Computed values

Crystal & Functional & Remark & Thermodynamic threshold energy at 0 K [eV] \\
\hline
Br-atom loss on electron ionization of gaseous AsFBr$_{2}$ (products: AsFBr⁺ + Br + 2 e⁻) & PBE0-D3(BJ)//ωB97X-D3(BJ) & not checked against measurements & 11.44 \\
gas-phase reaction of C(OH) with a free electron to produce C and the OH⁻ anion & ωB97M-V//ωB97X-D3(BJ) & not checked against measurements & 3.88 \\